First-principles data

| Crystal | Symmetry | System | Method | Remark | Hole effective mass (harmonic mean over directions) [m_0] |
|---|---|---|---|---|---|
| CB4Cl6O | R3m, #160 | +1.5% shear deformation between [11-20] and [0001] | r2SCAN+D3(BJ) | doubtful: the result may have an error that comes from the set-up or the analysis | 6.173 |
| TiSiC2 | R3m, #160 | - | r2SCAN | - | 0.749 |